* Au3Sn2Ge (Cmc21): r2SCAN DOS at E_F 0.40 per eV per atom